DFT results

Crystal & Symmetry & System & Method & Result \\
\hline
Ca2HfZr3Ir4 & C222 & - & OFR2 & density of electronic states g(E) within roughly 0.2 eV on either side of the Fermi level 0.717 states/eV per atom \\
AuNi3SbSn2 & Cm & biaxial ε_∥ = +3%, (001) plane & TM & density of electronic states g(E) within roughly 0.2 eV on either side of the Fermi level 0.478 states/eV per atom \\
Cr3Mo & Cmcm & - & LDA & density of electronic states g(E) within roughly 0.2 eV on either side of the Fermi level 0.768 states/eV per atom \\
In5LaMn & P4/mmm & biaxial ε_∥ = +1%, (100) plane & WC & density of electronic states g(E) within roughly 0.2 eV on either side of the Fermi level 0.630 states/eV per atom; degree of spin polarisation around E_F -28.08 %; highest spin moment of any atom 3.017 μB \\
Co8Pt & I4/mmm & - & TM & density of electronic states g(E) within roughly 0.2 eV on either side of the Fermi level 0.999 states/eV per atom; degree of spin polarisation around E_F -70.15 %; highest spin moment of any atom 1.786 μB \\
HfS2SnTe2 & P-3m1 & biaxial ε_∥ = +2%, (0001) plane & r2SCAN+rVV10 & density of electronic states g(E) within roughly 0.2 eV on either side of the Fermi level 0.154 states/eV per atom \\
Hf5Pd & Cmmm & under uniaxial strain of +1% in the [100] direction & vdW-DF2 & density of electronic states g(E) within roughly 0.2 eV on either side of the Fermi level 1.415 states/eV per atom; strain energy per atom 0.848 meV/atom; applied uniaxial stress (σ > 0 for tension) 1.109 GPa \\
Nb2S3Se3Ta & P3m1 & - & rev-vdW-DF2 & density of electronic states g(E) within roughly 0.2 eV on either side of the Fermi level 0.598 states/eV per atom \\